Simulation summary

formula & space group & system & functional & remark & result \\
\hline
Au₅InGe & P4/mmm & neutral B interstitial, 28-atom cell & GAM & - & density of states within about 0.4 eV of the Fermi level 0.313 states/eV per atom \\
Zr₄AuGa & P4/mcc & - & r2SCAN+D3(BJ)-ATM & - & density of states within about 0.4 eV of the Fermi level 1.097 states/eV per atom \\
BaCa₂Au₂ & Cmc2₁ & - & r2SCAN meta-GGA & - & density of states within about 0.4 eV of the Fermi level 0.683 states/eV per atom \\
Ti₂MnRh₂CuGa₂ & P4̄m2 & - & HSE06 hybrid DFT & - & density of states within about 0.4 eV of the Fermi level 0.252 states/eV per atom \\
ScFe6Ga6 & C2/m & Hg substituting for Ga (site 2 of 3), 1 in 12 & r2SCAN+rVV10 & - & density of states within about 0.4 eV of the Fermi level 0.487 states/eV per atom; spin polarisation near the Fermi level -3.97 %; net spin moment of the cell 25.6 μB; largest spin moment on one atom 2.502 μB \\
Ta₃MoS₆Se₂ & Imm2 & Bi-for-Ta substitution (next to 4 S and 2 Se), 1 in 6 & optB88-vdW & doubtful: the cells may differ in a second way, such as a distortion that only some of them made, so their differences needn't come from the stated change & density of states within about 0.4 eV of the Fermi level 0.512 states/eV per atom \\
RhIn5 & Pmma & - & r2SCAN meta-GGA & - & density of states within about 0.4 eV of the Fermi level 0.340 states/eV per atom \\
Pt₅Cu₄ & P1 & Zn-for-Cu substitution (site 1 of 4), 1 in 16 & DFT (PBEsol) & - & density of states within about 0.4 eV of the Fermi level 0.779 states/eV per atom \\
NbSn₂TeS₃Se₂ & Cm & - & r2SCAN meta-GGA & - & density of states within about 0.4 eV of the Fermi level 0.252 states/eV per atom \\
Hf6FeIn2 & P-62m & Ag substituting for In, 1 in 6 & r2SCAN meta-GGA & - & density of states within about 0.4 eV of the Fermi level 0.981 states/eV per atom \\
BaMg8Al4 & I4/mmm & neutral Ba interstitial, 52-atom cell & HSE06 hybrid DFT & - & density of states within about 0.4 eV of the Fermi level 0.361 states/eV per atom \\
MnCo₅Ni₂ & P4/mmm & - & DFT (PBEsol) & - & density of states within about 0.4 eV of the Fermi level 1.283 states/eV per atom; spin polarisation near the Fermi level -21.35 %; largest spin moment on one atom 2.635 μB \\
Y₂NO & R3̄m & - & r2SCAN+D3(BJ)-ATM & - & density of states within about 0.4 eV of the Fermi level 0.241 states/eV per atom \\
Pd4SiP & Fddd & Ge substituting for Si, 1 in 4 & vdW-DF-cx & - & density of states within about 0.4 eV of the Fermi level 0.553 states/eV per atom \\
RuNi2Cu & Cm & Zn substituting for Cu, 1 in 9 & DFT (PBEsol) & - & density of states within about 0.4 eV of the Fermi level 1.350 states/eV per atom; spin polarisation near the Fermi level -14.36 %; largest spin moment on one atom 0.387 μB \\
Ag₂Cu & P4/mmm & - & HLE17 & - & density of states within about 0.4 eV of the Fermi level 0.245 states/eV per atom \\